Calculated properties

Crystal; Space group; Case; Method; Result; measured
Au3VSe4; No. 215; -; r2SCAN; atomic volume 27.2 Å³ per atom; -
PtAg5; No. 123; -; r2SCAN; "density 12.07 g cm⁻³; average nearest-neighbor distance 2.852 angstrom; unit-cell edge length a 2.863 angstrom; c-axis lattice parameter 12.32 angstrom; average distance from the Pt site to its 12 nearest neighbors 2.849 angstrom"; -
AgAuCuZn; No. 47; -; HSE06; calculated bandgap energy 0.00 eV; -
Pd5InSb; No. 123; -; r2SCAN; atomic volume 17.3 Å³ per atom; -
Ca2RhCuGa; No. 44; -; HISS; "mean density of states in a window of roughly ±0.2 eV centred on E_F 0.349 states/eV per atom; G_VRH 27.60 GPa; Young's modulus (Voigt–Reuss–Hill average) 71.61 GPa; isotropic Poisson ratio (VRH) 0.297; longitudinal sound speed in the polycrystalline material 4.380 km/s; polycrystalline shear wave velocity 2.352 km/s"; -
LaSc2Si3; No. 123; -; LDA; atomic volume 19.0 Å³ per atom; -
ZrTa3Al2; No. 42; -; HISS; calculated bandgap energy 0.00 eV; -
Si2N2O; Cc; -; r2SCAN; static k value 6.4; Si2N2O (Cmc21): static permittivity 6.1 (ceramic, sintered with lithium oxide additive)
Th2N2Se; No. 164; -; PBEsol; "lowest zone-center optical phonon frequency (negative if imaginary) 99.72 cm^-1; average ε_∞ 8.341; n_avg (long-wavelength limit, mean over directions) 2.888"; -
NbSe4; P4/mcc; -; PBEsol; E_form -0.59 eV atom⁻¹; -
MAX-phase niobium gallium carbide; -; -; HISS; atomic volume 14.2 Å³ per atom; -
AgCu2AsTe4; No. 121; -0.8% biaxial strain in the (001) plane; MS0; mean density of states in a window of roughly ±0.2 eV centred on E_F 0.230 states/eV per atom; -
Al5P2AsBi2; No. 119; on the lattice of Al5P2AsSb2; HISS; calculated minimum direct band gap 1.148 eV; -
W3Te5Se; Cm; -; r²SCAN+rVV10; atomic volume 25.1 Å³ per atom; -
CaCd4Se4Te; Cm; -; r2SCAN; "average distance from Ca to its 6 nearest neighbors 2.983 angstrom; average distance from Cd to its 6 nearest neighbors 2.902 angstrom"; -
Al3AsSb2; No. 25; -; PET-OMat-S+D3(BJ) (machine-learned potential); "lowest zone-center optical phonon frequency (negative if imaginary) 48.08 cm^-1; lattice thermal conductivity at 300 K, averaged over x, y and z 23.86 W/m·K; mean κ_lat of the monoisotopic crystal at T = 300 K 24.20 W/m·K"; -